Computed values

InSbS (C2/m, monoclinic), 2D slab, 2L by HSEsol → calculated E_gap 2.0 eV
Cu4Hg2SiGeS4Se4 (P1) by SCAN+rVV10 (remark: doubtful: the gap is so narrow that the bands may be crossed or inverted) → calculated E_gap 0.1 eV
MgBi₂O₆ (P4₂/mnm, tetragonal) by HSE06 → calculated E_gap 1.2 eV; vs measured: band gap = 1.61 eV (trirutile)
Cd3S2Te (Imm2) by PBEsol → calculated E_gap 0.5 eV
MnFeS₃(010) slab (P2₁/m, monoclinic), 6.5 Å thick layer by LDA (remark: doubtful) → calculated E_gap 0.0 eV
RbNaO(100) slab (P4/nmm, tetragonal), 6.1 Å thick layer by SCAN → calculated E_gap 1.2 eV
Mn₃Rh, (111) slab, roughly 8 angstroms thick by HSEsol → calculated E_gap 0.0 eV
YFe₂GeP(100) slab (I4mm, tetragonal), 3.9 Å thick layer by HSE06 → calculated E_gap 0.0 eV